| crystal | case | method | remark | E_vac − E_VBM averaged over both surfaces [eV] | depth of the conduction band minimum below the vacuum level, averaged over both faces [eV] | theoretical band gap (counting any surface states) [eV] |
|---|---|---|---|---|---|---|
| free-standing (101) slab of tetragonal (P42/nmc) HfO2 with 3 cation layers | both surfaces with 4 × (2 F in place of one O) per 45 Å² cell each, indexed to a 3.6 Å × 3.6 Å × 5.2 Å cell | HSE06 on r2SCAN+rVV10 geometries | not checked against measurements; it may have no barrier to the lower form; only metastable; the k-mesh can miss a band edge | 11.47 | 4.85 | 6.6 |